DFT results

We ran vdW-DF2 on CSe₂ in Pa3̄ and found that its wavenumber of the lowest-lying optical phonon at the Brillouin zone centre (negative if imaginary) is 23.34 cm⁻¹.
We ran SevenNet-l3i5 (machine-learned potential) on Zr2CdAl in P4/mmm and found that its wavenumber of the lowest-lying optical phonon at the Brillouin zone centre (negative if imaginary) is 82.38 cm⁻¹.
When MgLa4Ag2Zn in R-3m is calculated with PET-OMat-S (machine-learned potential), the wavenumber of the lowest-lying optical phonon at the Brillouin zone centre (negative if imaginary) is 41.36 cm⁻¹.
When AuIn₂Ni in P3m1 is calculated with PET-OMat-S (machine-learned potential), the wavenumber of the lowest-lying optical phonon at the Brillouin zone centre (negative if imaginary) is 44.59 cm⁻¹.
When C₂₆H₁₀F₄S₄ in P2₁/c (pressure: 1 GPa) is calculated with r²SCAN+D3(BJ), the wavenumber of the lowest-lying optical phonon at the Brillouin zone centre (negative if imaginary) is 23.56 cm⁻¹.
When Cd₂O₈Pd₂Pt in C2/m is calculated with MACE-MPA-0 (machine-learned potential), the wavenumber of the lowest-lying optical phonon at the Brillouin zone centre (negative if imaginary) is 83.83 cm⁻¹.
When Ag₂CuRbSe₂ in C2/m is calculated with PET-OMat-S (machine-learned potential), the wavenumber of the lowest-lying optical phonon at the Brillouin zone centre (negative if imaginary) is 40.83 cm⁻¹.
We ran MACE-MPA-0 (machine-learned potential) on Ag4Mg5Al in P4/mmm and found that its wavenumber of the lowest-lying optical phonon at the Brillouin zone centre (negative if imaginary) is 47.81 cm⁻¹.
We ran SevenNet-l3i5+D3(BJ) (machine-learned potential) on C22H24O4 in P-1 and found that its wavenumber of the lowest-lying optical phonon at the Brillouin zone centre (negative if imaginary) is 28.53 cm⁻¹.
When C₂Hf₄MoN₃ in I4mm is calculated with SevenNet-l3i5 (machine-learned potential), the wavenumber of the lowest-lying optical phonon at the Brillouin zone centre (negative if imaginary) is 40.41 cm⁻¹.
When Ti2TaNbNi2Ge10 in I4/mmm is calculated with PBEsol, the wavenumber of the lowest-lying optical phonon at the Brillouin zone centre (negative if imaginary) is -90.12 cm⁻¹.
We ran r2SCAN on cubic perovskite NaNbO₃ and found that its wavenumber of the lowest-lying optical phonon at the Brillouin zone centre (negative if imaginary) is -185.5 cm⁻¹.
We ran PET-MAD-S 1.6 (machine-learned potential) on NSnTi₂ in P6₃/mmc and found that its wavenumber of the lowest-lying optical phonon at the Brillouin zone centre (negative if imaginary) is 59.08 cm⁻¹.
When BaNiSi in P213 is calculated with PET-OMat-S (machine-learned potential), the wavenumber of the lowest-lying optical phonon at the Brillouin zone centre (negative if imaginary) is 62.24 cm⁻¹.
We ran LDA on γ-ZrH in P42/mmc (+0.8% biaxial strain in the (001) plane) and found that its wavenumber of the lowest-lying optical phonon at the Brillouin zone centre (negative if imaginary) is 143.6 cm⁻¹.
When Ba4HgPb2 in R-3m is calculated with PBEsol, the wavenumber of the lowest-lying optical phonon at the Brillouin zone centre (negative if imaginary) is 31.02 cm⁻¹.
We ran r2SCAN on NiO in Fm-3m (+0.8% biaxial strain in the (001) plane) (remark: not the ground state) and found that its wavenumber of the lowest-lying optical phonon at the Brillouin zone centre (negative if imaginary) is 240.9 cm⁻¹.
We ran SevenNet-0 (machine-learned potential) on Sc3O in P63/mcm and found that its wavenumber of the lowest-lying optical phonon at the Brillouin zone centre (negative if imaginary) is -236.9 cm⁻¹.
When InGa2Al3P6 in P3m1 is calculated with PBEsol, the wavenumber of the lowest-lying optical phonon at the Brillouin zone centre (negative if imaginary) is 42.12 cm⁻¹.
We ran HISS on Al₂Au₂Cd₂Sr in R3̄m and found that its wavenumber of the lowest-lying optical phonon at the Brillouin zone centre (negative if imaginary) is 47.23 cm⁻¹.
When BrCN in I4mm is calculated with LDA, the wavenumber of the lowest-lying optical phonon at the Brillouin zone centre (negative if imaginary) is 139.1 cm⁻¹.
When CoPdSi₂Zr₂ in C2/m is calculated with PBEsol, the wavenumber of the lowest-lying optical phonon at the Brillouin zone centre (negative if imaginary) is 142.5 cm⁻¹.
When TaPt6Sn in P4/mmm is calculated with PBEsol, the wavenumber of the lowest-lying optical phonon at the Brillouin zone centre (negative if imaginary) is 59.07 cm⁻¹.
When CaLa5S8 in I-4 is calculated with PET-OMat-S (machine-learned potential), the wavenumber of the lowest-lying optical phonon at the Brillouin zone centre (negative if imaginary) is 67.56 cm⁻¹.
We ran PET-MAD-S 1.6 (machine-learned potential) on ordered Mg₀.₂₅Zn₀.₇₅Se₀.₂₅Te₀.₇₅ in P3m1 and found that its wavenumber of the lowest-lying optical phonon at the Brillouin zone centre (negative if imaginary) is 32.05 cm⁻¹.
We ran SevenNet-0 (machine-learned potential) on Mg3Pt2Al4 in C2/m and found that its wavenumber of the lowest-lying optical phonon at the Brillouin zone centre (negative if imaginary) is 57.63 cm⁻¹.
When NNiV₃ in Pm3̄m is calculated with MACE-MPA-0 (machine-learned potential), the wavenumber of the lowest-lying optical phonon at the Brillouin zone centre (negative if imaginary) is 121.4 cm⁻¹.
When Li4UO5 in I4/m (+2.25% biaxial strain in the (001) plane, other dimensions held) is calculated with MACE-MPA-0 (machine-learned potential), the wavenumber of the lowest-lying optical phonon at the Brillouin zone centre (negative if imaginary) is 93.15 cm⁻¹.
When SiY₃ in R3̄m is calculated with PET-OMat-S (machine-learned potential), the wavenumber of the lowest-lying optical phonon at the Brillouin zone centre (negative if imaginary) is 48.36 cm⁻¹.
We ran SevenNet-l3i5 (machine-learned potential) on ordered Cs₀.₂₅Rb₀.₂₅K₀.₅CaBi in I4mm and found that its wavenumber of the lowest-lying optical phonon at the Brillouin zone centre (negative if imaginary) is 28.67 cm⁻¹.
When CaGe₂PdPt in I4̄m2 is calculated with HSE06, the wavenumber of the lowest-lying optical phonon at the Brillouin zone centre (negative if imaginary) is 53.32 cm⁻¹.
When F₈GaNb in Cmmm is calculated with PET-MAD-S 1.6+D3(BJ) (machine-learned potential), the wavenumber of the lowest-lying optical phonon at the Brillouin zone centre (negative if imaginary) is 43.52 cm⁻¹.